| Formula | Case | Method | Remark | Fraction of carriers in layer 1 from the bottom at a hole density of 0.3×10¹³ cm⁻² | Fraction of carriers in layer 2 from the bottom at a hole density of 0.3×10¹³ cm⁻² | Fraction of carriers in layer 3 from the bottom at a hole density of 0.3×10¹³ cm⁻² | Carrier fraction in layer 1 (counted from the bottom) at 0.3×10¹³ cm⁻² electron doping | Carrier fraction in layer 2 (counted from the bottom) at 0.3×10¹³ cm⁻² electron doping | Carrier fraction in layer 3 (counted from the bottom) at 0.3×10¹³ cm⁻² electron doping |
|---|---|---|---|---|---|---|---|---|---|
| parallel-stacked 3-layer WSe$_{2}$ with an AbA BcB AbA sequence | sites lettered from the bottom, anions in capitals, doped by two symmetric gates, carriers at 300 K, atoms held fixed | rev-vdW-DF2 | not checked against measurements | 0.20 | 0.61 | 0.20 | 0.30 | 0.40 | 0.30 |